Simulation summary

formula; space group; case; functional; remark; result
RbYCdAs₂ (010) surface; Cmc2₁; 22.5 Å slab; PBE+rVV10L; -; ionization potential (IP) 3.5 eV
NbNO; C2/m; -; PBEsol; -; Nb–neighbour distance averaged over the 6 closest atoms 2.054 angstrom
LiFeP; P4/nmm; -; r2SCAN; -; DOS within ~0.4 eV of EF 0.463 states/eV per atom
HfZrCO; R3m; point defect Zr(Hf)⁰, vs. pure elements, 28 atoms/cell; PET-OMat-S (machine-learned potential); -; E_f -0.1 eV
nitratine (NaNO3); R-3c; neutral N vacancy, 40-atom cell; LDA; -; "net μ_spin per cell 1 μ_B; maximum atom-resolved spin moment 0.369 μ_B"
HfNbS₄; P3̄m1; point defect V(S)⁰ (next to 3 Hf), vs. pure elements, 24 atoms/cell; PBE+D3(BJ); -; E_f 4.0 eV
Zr₂Ni (101) surface; I4/mcm; 8.0 Å slab; PET-OMat-S (machine-learned potential); -; surface formation energy 1.6 J/m²
orthorhombic perovskite SrHfO₃ (001) surface; Pnma; 8.6 Å slab; PBE; -; ionization potential (IP) 5.7 eV
MgInAlO₄ (112̄0) surface; R3m; 4.9 Å slab; PBEsol; -; E_vac − E_CBM 3.9 eV
Heusler MnNi₂Sb (110) surface; -; 6.3 Å slab; MACE-MPA-0 (machine-learned potential); -; surface formation energy 0.9 J/m²
W₂Mo₂S₅Te₃; Cm; two-dimensional (2D) nanosheet, 2-layer-thick film; PBE+D3(BJ); doubtful; E_vac − E_CBM 3.5 eV
Mg2Zn6S6SeTe; Cm; -; PBEsol; -; "calculated density 4.071 g cm⁻³; avg. NN distance rNN 2.373 angstrom; a-axis lattice constant 26.62 angstrom; unit-cell edge length b 3.904 angstrom; c-axis lattice parameter 6.802 angstrom; lattice parameter β (conventional cell) 104.3 °"